Within MACE-MPA-0 (machine-learned potential), SnGeSe2 in #31 (remark: doubtful: it includes the strain energy of another functional's geometry) is found to have an energy relative to the P21/c order of 3.835 meV/atom.